Calculated properties

We ran r2SCAN meta-GGA on CeIn2WO8 [Cmmm, No. 65] and found that its Ce 5d orbital occupancy per atom is 1.3, its DOS-weighted average of E − E_VBM over occupied Ce 5d states is -3.06 eV, its Ce 4f orbital occupancy per atom is 0.9, its DOS-weighted average of E − E_VBM over occupied Ce 4f states is -1.31 eV, its In 5s orbital occupancy per atom is 0.5 and its DOS-weighted average of E − E_VBM over occupied In 5s states is -5.12 eV. When NdCo9Ga4 [I4/mcm] is calculated with r2SCAN meta-GGA, the net magnetic moment excluding 4f moments is 13.75 μB per formula unit, the non-4f contribution to the magnetisation is 0.86 T and the percentage spin polarisation at E_F without 4f moments is -39.